First-principles data

crystal  system  functional  remark  result
free-standing (101) slab of polar orthorhombic (Pca21) HfO₂ with 6 cation layers  polarization along c, per 36 Å² cell: 3 H₂O on each side, 1 H⁺ removed from the positive side and added to the negative side  r²SCAN on r²SCAN+rVV10 geometries  not checked against measurements; the bare film is only metastable  reaction energy per cell of the bare film taking up H₂O (negative when exothermic) -10.132 eV
free-standing (011) slab of polar orthorhombic (Pca21) Hf₀.₅Zr₀.₅O₂ with 8 cation layers  polar c axis, alternating Hf/Zr planes, 2 × (O → 2 F) per 37 Å² surface cell on each side  r²SCAN+rVV10  not checked against measurements; includes the effect of the field from its faces' net charge; the bare film is only metastable  surface reaction energy for HF on the bare film, per O swapped for 2 F with H₂O eliminated (negative if downhill) -2.514 eV